Computed values

DD-r2SCAN gives a niobium–tin defect pair (Nb_Hf–Sn_Hf) in monoclinic hafnium oxide (lowest-energy configuration for each charge state) (remark: the supercell may bias an open shell's anisotropy; not checked against measurements) a linear strain dependence of the formation energy under in-plane biaxial tension on (001), defect charge -2, Fermi level pinned at the valence band edge of -272 meV/% and a strain derivative of the defect formation energy under uniaxial tension along [100], charge state -2, Fermi level at the VBM of -183 meV/%. r2SCAN meta-GGA gives La on Al's site next to interstitial O in α-Al2O3 (space group R-3c) (in its lowest form at each charge) (remark: the supercell may bias an open shell's anisotropy; not checked against measurements) a linear strain dependence of the formation energy under in-plane biaxial tension on (001), defect charge +1, Fermi level pinned at the valence band edge of -762 meV/%, a strain derivative of the defect formation energy for uniaxial stress along [100] (tensile strain positive), charge state +1, E_F at the VBM, minimum over defect orientations of -309 meV/% and a maximum strain derivative of the defect formation energy over orientations, uniaxial tension along [100], charge state +1, Fermi level at the VBM of -210 meV/%. HSE06 hybrid DFT gives an aluminum–gallium defect pair (Al_Si–Ga_Si) in alpha-quartz silica (lowest-energy configuration for each charge state) (remark: the supercell may bias an open shell's anisotropy; not checked against measurements) a linear strain dependence of the formation energy under in-plane biaxial tension on (001), defect charge -1, Fermi level pinned at the valence band edge of -79 meV/%, a strain derivative of the defect formation energy for uniaxial stress along [100] (tensile strain positive), charge state -1, E_F at the VBM, minimum over defect orientations of -51 meV/% and a maximum strain derivative of the defect formation energy over orientations, uniaxial tension along [100], charge state -1, Fermi level at the VBM of -31 meV/%. DD-r2SCAN gives a calcium–nitrogen defect pair (Ca_Y–N_O) in cubic yttrium oxide (space group Ia-3, no. 206) (lowest-energy configuration for each charge state) (remark: the supercell may bias an open shell's anisotropy; not checked against measurements) a lowest (most negative or least positive) strain derivative of the formation energy among defect orientations, (001) biaxial tension, charge state +1, Fermi level at the valence band maximum of -103 meV/%, a max. slope of formation energy vs. (001) biaxial tensile strain across orientational variants of the defect, q = +1, E_F = VBM of 76 meV/%, a strain derivative of the defect formation energy for uniaxial stress along [110] (tensile strain positive), charge state +1, E_F at the VBM, minimum over defect orientations of -50 meV/% and a maximum strain derivative of the defect formation energy over orientations, uniaxial tension along [110], charge state +1, Fermi level at the VBM of 75 meV/%.